Calculated properties

crystal; case; method; remark; result
bare Rh(111) surface; S atom (bonded to H and C, and to 2 Rh of the surface) of intact adsorbed EtSH, surface coverage 1.01 nm⁻²; PBEsol ΔSCF on r2SCAN+rVV10 geometries; "its lab check passed, but had no case like this; at best metastable, as a reacted form is lower"; S 2p3/2 XPS peak position on a Fermi-referenced binding-energy scale calibrated with one measured line 164.01 eV
bare W(110) surface; S atom (bonded to H and C, and to 2 W of the surface) of intact adsorbed PhSH, surface coverage 0.88 nm⁻²; r2SCAN ΔSCF on r2SCAN+rVV10 geometries; "its lab check passed, but had no case like this; at best metastable, as a reacted form is lower"; S 2p3/2 XPS peak position on a Fermi-referenced binding-energy scale calibrated with one measured line 164.21 eV
In2O3(111) (bixbyite, hydroxylated, bridging OH: 3.4 nm⁻²); "S atom (in C2H5S; bonded to C, and to 2 In of the surface) of the adsorbed product of the step OH* + EtSH → SEt* + H2O, surface coverage 0.56 nm⁻²"; PBEsol ΔSCF on r2SCAN+rVV10 geometries; "its lab check passed, but had no case like this; the product may have lower forms"; binding energy Eb of the sulfur 2p3/2 level with respect to the vacuum level of the surface without adsorbates (calibrated to one measured line) 166.26 eV
clean cubic TaN(100) in a distorted geometry; "S atom (in SH; bonded to H, and to 2 Ta of the surface) of reacted H2S (split into SH (on Ta) and H (on Ta)), surface coverage 0.65 nm⁻²"; PBEsol ΔSCF on r2SCAN+rVV10 geometries; "its lab check passed, but had no case like this; the thin slab distorts; the surface is metastable, as it has a lower form; the slab is probably too thin, so it may be 0.4 eV off; other products may be lower"; S 2p3/2 XPS peak position on a Fermi-referenced binding-energy scale calibrated with one measured line 162.61 eV
bare NiAl(110) surface; "S atom (in OS; bonded to O, and to Ni and Al of the surface) of reacted SOCl2 (split into OS (on Al and Ni) and 2 × Cl (on Al and Ni)), surface coverage 1.08 nm⁻²"; r2SCAN ΔSCF on r2SCAN+rVV10 geometries; "its lab check passed, but had no case like this; other products may be lower"; S 2p3/2 XPS peak position on a Fermi-referenced binding-energy scale calibrated with one measured line 162.60 eV
uncovered (111) face of CoSi2 with a terminal silicon–cobalt–silicon trilayer; "S atom (in F3S; bonded to 3 F, and to Co of the surface) of reacted SF6 (split into F3S (on Co) and 3 × F (on Si)), surface coverage 0.91 nm⁻²"; RPBE ΔSCF on r2SCAN+rVV10 geometries; "its lab check passed, but had no case like this; other products may be lower"; S 2p3/2 XPS peak position on a Fermi-referenced binding-energy scale calibrated with one measured line 167.32 eV
bare Mo(110); "S atom (in C6H5S; bonded to C, and to 3 Mo of the surface) of reacted PhSH (split into C6H5S (on Mo) and H (on Mo)), coverage 0.89 per nm²"; r2SCAN ΔSCF on r2SCAN+rVV10 geometries; "its lab check passed, but had no case like this; other products may be lower"; S 2p3/2 XPS peak position on a Fermi-referenced binding-energy scale calibrated with one measured line 162.82 eV
gaseous carbonyl sulfide (COS); S atom (bonded to C), gas phase, single molecule; r2SCAN ΔSCF on r2SCAN+rVV10 geometries; -; "EB(S 2p3/2) (E_vac = 0, calibrated to one experimental line) 170.69 eV; S 2p3/2 CLS relative to S coordinated to 2 H in an isolated H2S molecule 0.49 eV; initial-state contribution to the sulfur 2p3/2 chemical shift from sulfur with 2 bonded hydrogen neighbours in H2S vapour 0.81 eV; screening term in ΔEB(S 2p3/2) relative to S bound to 2 H in H2S(g) -0.32 eV"